Calculations on fergusonite LuNbO4 [C2/c] with HSE06 yield a lattice thermal conductivity in its best direction at 300 K by the Boltzmann equation in HSE06 of 5.02 W/(m K).

With HSE06, we obtain for SrZn2O3 [Immm, #71] a lattice thermal conductivity in its best direction at 300 K by the Boltzmann equation in HSE06 of 4.33 W/(m K).

Calculations on MgZn2Te3 [Cc, #9] with HSE06 yield a lattice thermal conductivity in its best direction at 300 K by the Boltzmann equation in HSE06 of 12.79 W/(m K).

With HSE06, we obtain for BaPo [Fm-3m, #225] a lattice thermal conductivity in its best direction at 300 K by the Boltzmann equation in HSE06 of 4.96 W/(m K).

Calculations on Cu3TaTe2Se2 [Cmm2, #35] (temperature: 300) with HSE06 yield a lattice thermal conductivity in its best direction at 300 K by the Boltzmann equation in HSE06 of 3.57 W/(m K), a mean lattice thermal conductivity with one isotope of each element at 300 K by the Boltzmann equation in HSE06 of 3.53 W/(m K), a share of the heat-carrying phonons' scattering that is by four-phonon collisions at 300 K by the Boltzmann equation in HSE06 of 8.1 %, a free path beyond which half of the heat is carried at 300 K by the Boltzmann equation in HSE06 of 74.4 nm, a lattice thermal conductivity along a at 300 K by the Boltzmann equation in HSE06 of 3.56 W/(m K) and a lattice thermal conductivity along b at 300 K by the Boltzmann equation in HSE06 of 3.57 W/(m K).

Calculations on ScGaO3 [C2/m, #12] (temperature: 300) with HSE06 yield a lattice thermal conductivity in its best direction at 300 K by the Boltzmann equation in HSE06 of 33.67 W/(m K), a mean lattice thermal conductivity with one isotope of each element at 300 K by the Boltzmann equation in HSE06 of 23.08 W/(m K), a share of the heat-carrying phonons' scattering that is by four-phonon collisions at 300 K by the Boltzmann equation in HSE06 of 3.7 %, a free path beyond which half of the heat is carried at 300 K by the Boltzmann equation in HSE06 of 73.9 nm, a lattice thermal conductivity along a at 300 K by the Boltzmann equation in HSE06 of 15.76 W/(m K) and a lattice thermal conductivity along b at 300 K by the Boltzmann equation in HSE06 of 33.67 W/(m K).

With HSE06, we obtain for Sr4SnN4 [P-1, #2] a lattice thermal conductivity in its best direction at 300 K by the Boltzmann equation in HSE06 of 3.07 W/(m K).

With HSE06, we obtain for TiSn2O4 [P42/mbc] (temperature: 300) a lattice thermal conductivity in its best direction at 300 K by the Boltzmann equation in HSE06 of 4.55 W/(m K), a mean lattice thermal conductivity with one isotope of each element at 300 K by the Boltzmann equation in HSE06 of 2.49 W/(m K), a share of the heat-carrying phonons' scattering that is by four-phonon collisions at 300 K by the Boltzmann equation in HSE06 of 15.8 %, a free path beyond which half of the heat is carried at 300 K by the Boltzmann equation in HSE06 of 11.0 nm, a lattice thermal conductivity along a at 300 K by the Boltzmann equation in HSE06 of 1.42 W/(m K) and a lattice thermal conductivity along b at 300 K by the Boltzmann equation in HSE06 of 1.42 W/(m K).

Calculations on KCuZrSe3 [Cmcm, #63] with HSE06 yield a lattice thermal conductivity in its best direction at 300 K by the Boltzmann equation in HSE06 of 1.96 W/(m K).

Calculations on Sn2Te3 [Pnma] (temperature: 300) with HSE06+D3 (remark: without scattering by electrons) yield a lattice thermal conductivity in its best direction at 300 K by the Boltzmann equation in HSE06 of 1.66 W/(m K), a mean lattice thermal conductivity with one isotope of each element at 300 K by the Boltzmann equation in HSE06 of 0.83 W/(m K), a lattice thermal conductivity along a at 300 K by the Boltzmann equation in HSE06 of 0.46 W/(m K), a lattice thermal conductivity along b at 300 K by the Boltzmann equation in HSE06 of 1.66 W/(m K) and a lattice thermal conductivity along c at 300 K by the Boltzmann equation in HSE06 of 0.36 W/(m K).

Calculations on CrVO4-type VPO4 (temperature: 300) with HSE06 (remark: without scattering by spins) yield a lattice thermal conductivity in its best direction at 300 K by the Boltzmann equation in HSE06 of 25.24 W/(m K), a mean lattice thermal conductivity with one isotope of each element at 300 K by the Boltzmann equation in HSE06 of 21.26 W/(m K), a lattice thermal conductivity along a at 300 K by the Boltzmann equation in HSE06 of 25.24 W/(m K), a lattice thermal conductivity along b at 300 K by the Boltzmann equation in HSE06 of 19.56 W/(m K) and a lattice thermal conductivity along c at 300 K by the Boltzmann equation in HSE06 of 18.91 W/(m K).

With HSE06, we obtain for ilmenite MgTiO3 a lattice thermal conductivity in its best direction at 300 K by the Boltzmann equation in HSE06 of 11.46 W/(m K).

Calculations on K2GeSe3 [P-1, #2] with HSE06 yield a lattice thermal conductivity in its best direction at 300 K by the Boltzmann equation in HSE06 of 0.50 W/(m K).

With HSE06, we obtain for Cd2B2O5 [P-1, #2] a lattice thermal conductivity in its best direction at 300 K by the Boltzmann equation in HSE06 of 2.93 W/(m K).

With HSE06, we obtain for Cu2CdSnSe3S [Cm, #8] a lattice thermal conductivity in its best direction at 300 K by the Boltzmann equation in HSE06 of 5.43 W/(m K).

With HSE06, we obtain for CaCu2O4 [I4_1/a, #88] a lattice thermal conductivity in its best direction at 300 K by the Boltzmann equation in HSE06 of 18.72 W/(m K) and a rise in the lattice thermal conductivity in HSE06 at 300 K with one isotope of each element of 1.18 %.